{"formula": "cubic LaSn₃P₄", "sg": "Pm-3m", "xc": "GGA-PBEsol", "remark": "doubtful: the cell and its end members may not have kept one structure", "ΔE_mix vs. Fm-3m SnP and Fm-3m LaP [meV per atom]": 115.9}